Calculated properties

When Pu2Pt3 (No. 43) is calculated with DFT-r2SCAN, the density is 17.12 g/cm³, the energy above competing phases is 41 meV/atom, the cohesive energy is 5.70 eV/atom and the states at Fermi level is 0.80 per eV per atom.
When K6OTe2 (No. 164) is calculated with r2SCAN+rVV10, the density is 2.93 g/cm³, the energy above competing phases is -31 meV/atom and the cohesive energy is 2.73 eV/atom.
We ran DFT-r2SCAN on K2HgO2 (No. 139) and found that its density is 4.87 g/cm³, its energy above competing phases is -224 meV/atom and its cohesive energy is 2.77 eV/atom.
We ran DFT-r2SCAN on Rb2HgSiSe4 (No. 121) and found that its density is 5.00 g/cm³, its energy above competing phases is 23 meV/atom and its cohesive energy is 3.00 eV/atom.
When UMn6Ge6 (No. 191) is calculated with DFT-r2SCAN, the density is 8.62 g/cm³, the energy above competing phases is 62 meV/atom, the cohesive energy is 3.89 eV/atom and the states at Fermi level is 0.40 per eV per atom.
We ran r2SCANh on Zr3Mo8SiO32 (No. 1) (spin-restricted) and found that its density is 4.68 g/cm³.
When TaRu6Ga5 (Cmmm) is calculated with DFT-r2SCAN, the density is 11.37 g/cm³, the energy above competing phases is -3 meV/atom, the cohesive energy is 5.45 eV/atom and the states at Fermi level is 0.66 per eV per atom.
We ran DFT-r2SCAN on Nb5Re (Cmmm) and found that its density is 10.42 g/cm³, its energy above competing phases is 5 meV/atom, its cohesive energy is 6.78 eV/atom and its states at Fermi level is 0.90 per eV per atom.